DFT results

Task: estimate the r²SCAN result for Sc5Si6 (Cmmm).
Answer: formation energy -0.76 eV/atom

Task: estimate the GGA-PBEsol result for K$_{2}$BiPaO$_{6}$ (Fm-3m, #225).
Answer: formation energy -2.21 eV/atom

Task: estimate the HSEsol result for Cs2SiSe4 (C2/m).
Answer: formation energy -0.99 eV/atom

Q: What does r²SCAN+U give for Cu$_{3}$VO$_{4}$ (C2/c, #15)?
A: The formation energy is -1.31 eV/atom.

Task: estimate the r²SCAN result for ScHf$_{2}$Pb$_{2}$N$_{2}$ (P-3m1, #164).
Answer: formation energy -1.16 eV/atom

Task: estimate the r²SCAN result for Sc$_{6}$B$_{8}$NF (R3m, #160).
Answer: formation energy -1.27 eV/atom

Task: estimate the r²SCAN result for double perovskite Cs$_{2}$NaScF$_{6}$.
Answer: formation energy -3.60 eV/atom

Task: estimate the HSE result for CaBePH (P3m1).
Answer: formation energy -0.85 eV/atom

Q: What does r²SCAN+rVV10 give for ZnBeS$_{2}$ (I-42d, #122)?
A: The formation energy is -1.09 eV/atom.

Q: What does r²SCAN+rVV10 give for KInGe$_{4}$Se$_{8}$S$_{2}$ (I-4, #82)?
A: The formation energy is -0.48 eV/atom.

Q: What does r²SCAN+D4 give for TiMo$_{6}$S$_{14}$Br$_{12}$ (R-3m, #166)?
A: The formation energy is -0.79 eV/atom.

Task: estimate the r²SCAN+rVV10 result for GeBr2 (Pnma).
Answer: formation energy -0.56 eV/atom

Q: What does r²SCAN give for B$_{13}$C$_{3}$N$_{12}$ (P-3m1, #164)?
A: The formation energy is -1.15 eV/atom.

Task: estimate the r²SCAN result for Li$_{2}$NH (Pnma, #62).
Answer: formation energy -0.58 eV/atom
In experiments on Li2NH (cubic), the formation enthalpy is -221 kJ/mol (298 K).

Q: What does r²SCAN+rVV10 give for Hf$_{3}$SiS$_{8}$ (C2/m, #12)?
A: The formation energy is -1.50 eV/atom.

Q: What does r²SCAN+rVV10 give for Rb$_{9}$Sc$_{8}$O$_{16}$ (Pmm2, #25)?
A: The formation energy is -2.85 eV/atom.

Q: What does r²SCAN+rVV10 give for Be(HCO3)2 (C2/c)?
A: The formation energy is -1.60 eV/atom.

Task: estimate the r²SCAN result for Ca$_{3}$Ga$_{3}$SbSi$_{2}$O$_{14}$ (P321, #150).
Answer: formation energy -2.68 eV/atom

Q: What does r²SCAN give for PbGaF7 (P3121)?
A: The formation energy is -2.39 eV/atom.

Task: estimate the r²SCAN result for Zr2Fe3Ni (P63/mmc).
Answer: formation energy -0.20 eV/atom

Task: estimate the r²SCAN result for ordered Cs$_{0.25}$Rb$_{0.75}$LuHfO$_{4}$ (C2/m, #12).
Answer: formation energy -3.27 eV/atom

Q: What does r²SCAN+rVV10 give for Ba2La2Bi3 (I213)?
A: The formation energy is -1.17 eV/atom.

Task: estimate the r²SCAN result for CsTi$_{6}$W$_{6}$N$_{15}$ (P-31m, #162).
Answer: formation energy -1.05 eV/atom

Task: estimate the r²SCAN result for Li$_{2}$SnO$_{3}$ (Immm, #71).
Answer: formation energy -2.05 eV/atom

Q: What does HSE give for Rb$_{3}$W$_{2}$O$_{8}$ (C2/m, #12)?
A: The formation energy is -2.00 eV/atom.

Task: estimate the r²SCAN result for CaY$_{4}$N$_{4}$ (I4/m, #87).
Answer: formation energy -1.64 eV/atom

Q: What does r²SCAN+rVV10 give for KZnP (P6$_{3}$/mmc, #194)?
A: The formation energy is -0.58 eV/atom.

Task: estimate the r²SCAN+rVV10 result for Sn$_{6}$Nb$_{5}$S$_{16}$ (Cm, #8).
Answer: formation energy -0.92 eV/atom

Task: estimate the r²SCAN+U+rVV10 result for Na$_{2}$CuCr$_{2}$O$_{8}$ (P-1, #2).
Answer: formation energy -1.68 eV/atom

Q: What does r²SCAN give for Cs$_{9}$Pd$_{5}$C$_{5}$ (R-3, #148)?
A: The formation energy is 0.06 eV/atom.

Q: What does HSEsol give for triclinic Pm₃₁YbN₃₁S (P-1)?
A: The formation energy is -1.63 eV/atom.

Q: What does r²SCAN give for YTaN$_{2}$ (Pnma, #62)?
A: The formation energy is -1.63 eV/atom.